{"compound": "BaZnSiO4", "space_group": "P63", "method": "HSE06", "calculated smallest direct gap [eV]": 5.51, "calculated SOC-corrected band gap [eV]": 5.46}